formula; symmetry; case; method; remark; result
HfO2 (polar orthorhombic Pca2₁) doped with Ba on 3.12% of the cation sublattice and charge-balanced by vacancies on 1.56% of O sites; -; +1% biaxially strained (001) film, disorder represented by a single Hf31BaO63 SQS, concerted polarization flip, polar and spacer layers exchanging roles; r2SCAN+rVV10; -; "volume per cation site (at the transition state) 34.32 Å³; calculated band gap (at the transition state) 4.30 eV"
clean W(110); -; "reaction C4H12NSi* + H2O → C4H13NOSi + H* at a full inhibitor layer of bis(dimethylamino)dimethylsilane (bound by SiMe2(NMe2)2 → SiC4H12N* + C2H6N*; 1.3 per nm²), 1.48 nm² supercell, gas pressure 10 Pa"; transition-state theory on optB88-vdW//r2SCAN+rVV10; r2SCAN+rVV10 missed its lab check on layers' densities and losses; "Arrhenius activation energy of the reaction from the adsorbed state (250 °C) 0.11 eV; log10 of the rate constant of the reaction from the adsorbed state in s⁻¹ (250 °C) 11.6; log10 of the reverse rate constant in s⁻¹ (250 °C) 4.6; Arrhenius activation energy of desorption of the gaseous product (250 °C) 1.23 eV; log10 of the rate constant of desorption of the gaseous product in s⁻¹ (250 °C) 8.0; log10 of the reaction probability per collision (250 °C) -3.6"
the reaction CNH* → NH* + C* on Al/Ni-terminated NiAl(110); -; -; rev-vdW-DF2; this method missed its lab check; activation barrier from the adsorbed reactant 1.01 eV
cubic InP; No. 216; phosphorus vacancy, charge +2, spin 1/2, about C3v symmetry, nucleus: P with 4 In at 2.51 to 2.59 Å, 5.05 Å from the atom with the most spin, mean of 3 alike; r2SCAN on HSE06 geometries; this charge is never the stable one; net spin on the atom (in its Voronoi cell) 0.017 electrons
one F atom replacing one O atom in amorphous In-Ga-Zn oxide (In:Ga:Zn atomic ratio 1:1:4); -; O position with an original first shell of Ga at 1.86 Å, Zn at 2.06 Å and In at 2.09 Å, EC − EF = 0, w.r.t. ½F2 and ½O2; DFT (r2SCAN); "a learned potential made the glass; not checked against measurements; one site in one model; may include the glass's own relaxation"; formation energy (charge +1) -1.34 eV
low-density SiO2 glass; -; one H2O molecule, most favorable site in one cell, center to nearest glass atom 3.02 Å before insertion, shortest contact after insertion 2.21 Å for H–O, no thermal motion; r2SCAN+rVV10; the glass is a bond-switching model; "harmonic wavenumber of the guest with the glass held still (7th highest mode) 110 cm-1; harmonic wavenumber of the guest with the glass held still (8th highest mode) 80 cm-1; harmonic wavenumber of the guest with the glass held still (9th highest mode) 60 cm-1"
hcp Ru Σ7 (0001) twist grain boundary containing P; -; solute concentration at the boundary of 1 atom/1.33 nm²; RPBE; only its sign in r2SCAN was checked against measurements; Rice-Wang change in the work of separation per solute atom (negative if embrittling) (solute left where the cleavage finds it) -0.66 eV
gas-phase dissociation RuMe3 → RuMe2 + CH3; -; -; r2SCAN-D4//ωB97X-D3(BJ); not checked against measurements; bond dissociation energy at 0 K 2.43 eV
Si dangling bond (backed by two Si and one O) with P in place of the Si near the interface of La-doped HfO2/SiO2 on Si(001); -; bottom interface Si(001)/SiO2, no. 4, 0.4 Å on the Si side; DFT (r2SCAN); "one site in one model; not checked against measurements"; passivation reaction energy (negative if exothermic) exchanging atoms with black P and Si (Fermi level at mid-gap of Si) -0.19 eV
gaseous Sn(NHMe)3; -; name: tris(methylamido)tin; ωB97M-V//ωB97X-D3(BJ); not checked against measurements; adiabatic electron affinity 2.05 eV
polar orthorhombic ZrO2 with both Si substitution (3.12% of cation sites) and uncompensated O-site vacancies (1.56% of O sites); -; stress-free boundary conditions, one quasirandom Zr31SiO63 simulation cell, whole-cell polarization switching that swaps polar and spacer layers; DFT-PBEsol; not checked against measurements; "switching barrier 41.1 meV per formula unit; energy of the reversed state relative to the start, with the dopants left in place 26.6 meV per formula unit; spontaneous polarization (half the charge switched along c) 50.0 μC/cm²"
amorphous mixed oxide of indium, gallium and zinc in the atomic proportions 1:1:2; -; "In atom (bonded to 6 O; 3.93 Å from the defect) at an O vacancy holding one H (charge +1; as H on metal; the missing O was bonded to 3 In and 1 Zn; nearest metals Zn at 1.9 Å, In at 2.2 Å, In at 2.3 Å, In at 2.7 Å and Zn at 3.6 Å)"; DFT (r2SCAN); "not checked against measurements; a learned potential made the glass; includes a lasting rearrangement of the glass; without the cell's charged background, about 0.2 eV higher per unit of positive charge; with the core hole its sign may differ"; "initial-state In 1s binding-energy shift (relative to its element's mean in the defect-free film) -0.07 eV; initial-state In 1s binding-energy shift (relative to the same atom without the defect) 0.21 eV"
the (111) surface of monoclinic (P21/c) HfO2; -; with water at a chemical potential of -1.5 eV from a free molecule's energy at 0 K, lowest termination found; r2SCAN+rVV10; this method missed its lab check; surface energy 1.51 J/m²
dissociation of adsorbed CH3C(N)NH into adsorbed CH3C(N)N and H on Co(0001); -; -; rev-vdW-DF2; -; "N-H distance in the transition state (breaking bond) 1.43 Å; magnitude of the transition state's imaginary frequency (rigid slab) 1090 cm-1; net Bader charge on the adsorbate in the transition state -1.12 e; zero-point correction to the forward barrier -0.19 eV"
Laves phase Mg2Cu3Si; -; -; PBEsol + Boltzmann transport; the same calculation in r2SCAN missed its lab check; "electron mean free path at 295 K, as ρλ over the phonon-limited resistivity (along a) 20.6 nm; electron mean free path at 295 K, as ρλ over the phonon-limited resistivity (along c) 21.7 nm; current-weighted electron mean free path at 295 K (along a) 22.5 nm; current-weighted electron mean free path at 295 K (along c) 22.2 nm"
TiAl3; I4/mmm; In on Al's site, the lowest of the inequivalent sites, rich limits set by the pure elements or spontaneous vacancies, ignoring other compounds; optB86b-vdW on r2SCAN geometries; not checked against measurements; "solution energy (Ti-rich, In from bulk In) 0.22 eV; solution energy (Al-rich, In from bulk In) 0.76 eV"
e + CH3OO → CH3 + O2+ + 2e (dissociative ionization, gas phase); -; parent molecule: methylperoxyl radical; B2GP-PLYP-D3(BJ)//ωB97X-D3(BJ); not checked against measurements; thermochemical threshold energy at 0 K 13.33 eV
diamond cubic Si; Fd-3m; interstitial Au, net spin 0 μB at charge +1 and 1 μB at charge 0; HISS; "one charge is never the lowest (negative U); one vibration describes it poorly; such values missed their lab check"; "Huang Rhys factor (charge +1, from the geometry of charge 0) 27; effective phonon energy (charge +1, along the +1/0 configuration coordinate) 6 meV; effective phonon energy (charge 0, along the +1/0 configuration coordinate) 8 meV"
[TeF5]⁻(aq); -; distorted square pyramid, spin multiplicity 1; B3LYP-D4/C-PCM with no outer waters; -; "shortest bond length from Te to F 1.943 Å; longest bond length from Te to F 2.034 Å"
reaction MoCp(CO)2(NO)* → MoCp(CO)2* + NO* on Mo(321); -; -; harmonic transition-state theory on rev-vdW-DF2; "this method missed its lab check on barriers; it probably has a faster way to split; only an estimate, as no saddle converged"; "log10 of the forward rate constant in s⁻¹ (200 °C) 8.1; log10 of the forward rate constant in s⁻¹ (300 °C) 9.2; log10 of the forward rate constant in s⁻¹ (400 °C) 9.9; log10 of the backward rate constant in s⁻¹ (300 °C, per site at unit coverages) 6.7; log10 of the reaction probability per collision from the gas (300 °C) 0.0"
hydrogenated amorphous silicon carbon nitride (SiCN:H) with 39 at.% H (model composition Si36N22C28H54); -; reaction Si-N + H2S → Si-SH + H-N of one molecule with one Si-N bond, one scissile bond of 1.77 Å, selected for a low-energy TS, Si under attack linked to 2 N and 2 C, leaving-group N linked to 1 H and 2 Si at 116° and 118° to the scissile bond; PBE0-D3(BJ) on r2SCAN+rVV10 geometries; "not checked against measurements; the glass is a bond-switching model"; energy of the molecule beside the bond before it reacts (relative to the free gas and the empty glass) -0.48 eV
gaseous SeCl(NCO)⁺; -; doublet, cation of: chloro(isocyanato)selenium; ωB97X-D3(BJ); -; "Hirshfeld charge on the Se atom 0.68 e; Hirshfeld charge on the Cl atom 0.14 e; Hirshfeld charge on the isocyanato ligand 0.17 e; Hirshfeld spin population on the Se atom 0.62; Hirshfeld spin population on the Cl atom 0.13; Hirshfeld spin population on the isocyanato ligand 0.24"
the reaction Co(CO)3(NO)(g) + 9/2 SiH2I2(g) → CoSi2(s) + 5/2 SiI2(g) + 3 CO(g) + NH3(g) + H2O(g) + 4 HI(g); -; -; r2SCAN+rVV10//rev-vdW-DF2; this method missed its lab check, putting depositions too far uphill; "electronic reaction energy 4.31 eV; reaction free energy with each gas at 1 bar (200 °C) 0.43 eV; reaction free energy with each gas at 1 bar (300 °C) -0.36 eV; reaction free energy with each gas at 1 bar (400 °C) -1.15 eV"
cubic SnP; -; r²SCAN geometry; HSE06 + Boltzmann transport with a constant relaxation time; the same calculation in r2SCAN missed its lab check on Hall coefficients for a constant mean free path; ordinary weak-field Hall coefficient at 295 K (negative if electron-like) -1.92 ×10⁻¹⁰ m³/C